Computed values

| Compound | Space group | Case | Method | Remark | Result |
|---|---|---|---|---|---|
| NiFe2V | P4/mmm, no. 123 | neutral vacant nickel site (Va_Ni), periodic cell with 32 atoms | r²SCAN | doubtful | DOS near EF (about ±0.4 eV) 0.596 states/eV per atom; spin polarization near EF -82.62 %; cell spin magnetic moment 22.19 μB; maximum local spin moment 2.509 μB |
| Ru4CrTi3 (110) | P4/mmm, no. 123 | 6.4-Å-thick slab | PET-OMat-S (machine-learned potential) | - | surface energy 2.44 J/m2 |